DFT results

Calculations on Bi$_4$As$_2$Se$_3$ (P$\bar{3}$m1, trigonal) (+1.5% uniaxial deformation along [1$\bar{1}$00]) with MACE-MPA-0+D3(BJ) (machine-learned potential) yield a total energy per atom referenced to zero strain of 0.742 meV per atom and a tension-positive uniaxial stress of 0.592 GPa. With SevenNet-l3i5 (machine-learned potential), we obtain for wolframite-type NiMoO4 (P2/c) (-2% biaxial strain in the (001) plane) a total energy per atom referenced to zero strain of 5.651 meV per atom and a mean in-plane normal stress in the tension-positive convention of -4.164 GPa. With PET-OMat-S (machine-learned potential), we obtain for PbZrO3 (Pbam) (+3% biaxial strain in the (001) plane, other dimensions held) a total energy per atom referenced to zero strain of 13.75 meV per atom and a mean in-plane normal stress in the tension-positive convention of 4.071 GPa. With r²SCAN, we obtain for monoclinic ScOF (P2$_1$/c, monoclinic) (biaxially strained by -1% in the (001) plane) a total energy per atom referenced to zero strain of 2.613 meV per atom and a mean in-plane normal stress in the tension-positive convention of -3.212 GPa. Calculations on Au (Fm-3m) (-2.4% uniaxial strain along [110]) with LDA (remark: doubtful: the k-mesh, or the interpolation on it, may be too coarse) yield a total energy per atom referenced to zero strain of 3.237 meV per atom and a tension-positive uniaxial stress of -3.415 GPa. With GGA-PBEsol, we obtain for a sheet of ScAlCl6 (+0.75% biaxial strain in its plane) a total energy per atom referenced to zero strain of 0.511 meV per atom and an average in-plane stress (tensile positive) of 0.295 N/m. Calculations on Hf2TiRu (P4/mmm) (-1.5% biaxial strain in the (001) plane) with GGA-PBEsol (remark: doubtful) yield a total energy per atom referenced to zero strain of 5.798 meV per atom. With PET-OMAD-S (machine-learned potential), we obtain for Ni$_4$AgSe$_8$ (F$\bar{4}$3m, cubic) (ε = +2.4% along [111], all other strain components zero) a total energy per atom referenced to zero strain of 3.245 meV per atom and a tension-positive uniaxial stress of 2.169 GPa. With MEAM (force field), we obtain for Ti$_2$VNi$_3$ (R$\bar{3}$m, rhombohedral) (ε = +2% along [1$\bar{1}$00], all other strain components zero) a total energy per atom referenced to zero strain of 4.526 meV per atom and a tension-positive uniaxial stress of 5.112 GPa. Calculations on ScHfAu$_4$ (C2/m, monoclinic) (sheared by +4.5% between the [001] and [010] axes) with PET-OMat-S (machine-learned potential) yield a total energy per atom referenced to zero strain of 10.50 meV per atom and a shearing stress (τ) of 4.011 GPa. Calculations on Fe$_2$PtNi$_9$ (Cmmm, orthorhombic) (+3% uniaxial deformation along [001]) with EAM (force field) yield a total energy per atom referenced to zero strain of 3.561 meV per atom and a tension-positive uniaxial stress of 3.558 GPa. With SG4, we obtain for NbP2 (C2/m) (-3% biaxial strain in the (010) plane) a total energy per atom referenced to zero strain of 38.61 meV per atom and a mean in-plane normal stress in the tension-positive convention of -13.23 GPa. Calculations on NaSrHgBi (F$\bar{4}$3m, cubic) (biaxially strained by -4.5% in the (001) plane) with r²SCAN yield a total energy per atom referenced to zero strain of 27.13 meV per atom and a mean in-plane normal stress in the tension-positive convention of -3.252 GPa. Calculations on brookite TiO$_2$ (-0.75% uniaxial deformation along [100]) with rigid-ion Morse (force field) yield a total energy per atom referenced to zero strain of 0.509 meV per atom and a tension-positive uniaxial stress of -1.904 GPa. Calculations on Cr$_2$B (Fddd, orthorhombic) (+3.6% biaxial strain parallel to (001), zero out-of-plane strain) with SevenNet-l3i5 (machine-learned potential) yield a total energy per atom referenced to zero strain of 47.30 meV per atom and a mean in-plane normal stress in the tension-positive convention of 20.30 GPa. With GGA-PBEsol, we obtain for AlB5N6 (P3m1) (-3.6% biaxial strain in the (10-10) plane) a total energy per atom referenced to zero strain of 52.70 meV per atom and a mean in-plane normal stress in the tension-positive convention of -36.58 GPa. With r2SCAN+D3(BJ), we obtain for C7H9NO2S (P1) (+0.75% biaxial strain in the (100) plane) a total energy per atom referenced to zero strain of 0.080 meV per atom and a mean in-plane normal stress in the tension-positive convention of 0.243 GPa. Calculations on Zr$_8$V (I4/mmm, tetragonal) (biaxially strained by -3% in the (001) plane) with GGA-PBEsol (remark: doubtful) yield a total energy per atom referenced to zero strain of 3.548 meV per atom. With SevenNet-l3i5 (machine-learned potential), we obtain for corundum-type Mg$_4$Ta$_2$O$_9$ (P$\bar{3}$c1, trigonal) (biaxially strained by +1% in the (11$\bar{2}$0) plane) a total energy per atom referenced to zero strain of 1.770 meV per atom and a mean in-plane normal stress in the tension-positive convention of 2.525 GPa. With r2SCAN+SOC, we obtain for CuAuSn (I4/mmm) (+3% biaxial strain in the (001) plane) (remark: doubtful) a total energy per atom referenced to zero strain of 9.774 meV per atom. Calculations on MoRh8 (I4/mmm) (-1% biaxial strain in the (001) plane) with PET-OMAD-S (machine-learned potential) yield a total energy per atom referenced to zero strain of 4.104 meV per atom and a mean in-plane normal stress in the tension-positive convention of -4.848 GPa. Calculations on a nanosheet of TiSSe (uniaxial strain of +4% in the sheet plane, transverse to the shortest primitive vector, no Poisson relaxation) with GGA-PBEsol (remark: doubtful) yield a total energy per atom referenced to zero strain of 10.89 meV per atom. Calculations on ordered Sn$_{0.5}$Ge$_{0.5}$O$_2$ (Cmmm, orthorhombic) (biaxially strained by +1.2% in the (100) plane) with rigid-ion Morse (force field) yield a total energy per atom referenced to zero strain of 4.393 meV per atom and a mean in-plane normal stress in the tension-positive convention of 5.396 GPa. Calculations on In$_2$Ga$_2$PSb$_3$ (P3m1, trigonal) (-2.4% biaxial strain parallel to (0001), zero out-of-plane strain) with SevenNet-0 (machine-learned potential) yield a total energy per atom referenced to zero strain of 9.564 meV per atom and a mean in-plane normal stress in the tension-positive convention of -2.208 GPa. Calculations on Sr2Pt3AuGa4 (P-4m2) (+1% biaxial strain in the (001) plane) with MACE-MPA-0 (machine-learned potential) yield a total energy per atom referenced to zero strain of 0.660 meV per atom and a mean in-plane normal stress in the tension-positive convention of 0.513 GPa. Calculations on Mn2CoGe (P4/mmm) (+3% biaxial strain in the (001) plane, other dimensions held) with MACE-MPA-0 (machine-learned potential) yield a total energy per atom referenced to zero strain of 17.23 meV per atom and a mean in-plane normal stress in the tension-positive convention of 7.037 GPa. With HSE, we obtain for Mo$_2$Cr$_3$C$_2$ (C2/m, monoclinic) (+2.4% uniaxial deformation along [100]) a total energy per atom referenced to zero strain of 5.944 meV per atom and a tension-positive uniaxial stress of 8.153 GPa. With PET-OMAD-S+D3(BJ) (machine-learned potential), we obtain for In8AlGaP6Sb4 (C2) (+3% shear strain between [100] and [010]) a total energy per atom referenced to zero strain of 2.517 meV per atom and a shearing stress (τ) of 0.997 GPa. Calculations on Bi2Se2Te (R3m) (+3% biaxial strain in the (0001) plane, other dimensions held) with rev-vdW-DF2 yield a total energy per atom referenced to zero strain of 14.72 meV per atom and a mean in-plane normal stress in the tension-positive convention of 2.573 GPa. Calculations on Ti2NbCu6Al3 (P4/mmm) (-1.5% biaxial strain in the (001) plane) with r²SCAN (remark: doubtful) yield a total energy per atom referenced to zero strain of 3.869 meV per atom and a mean in-plane normal stress in the tension-positive convention of -2.874 GPa. Calculations on Ba$_2$Lu$_2$O$_5$ (Ima2, orthorhombic) (+1.5% biaxial strain parallel to (100), zero out-of-plane strain) with GGA-PBEsol yield a total energy per atom referenced to zero strain of 4.636 meV per atom and a mean in-plane normal stress in the tension-positive convention of 3.098 GPa. With MACE-MPA-0 (machine-learned potential), we obtain for Mn$_2$Al (I4/mmm, tetragonal) (biaxially strained by +1% in the (110) plane) a total energy per atom referenced to zero strain of 2.130 meV per atom and a mean in-plane normal stress in the tension-positive convention of 2.822 GPa.